Simulation summary

DFT-r2SCAN predicts that intermetallic Ca3Ni2Pd7 in #166 has a formation energy of -0.48 eV per atom. DFT-r2SCAN predicts that intermetallic Co3Ir in #139 has a volume of 12.0 Å³ per atom.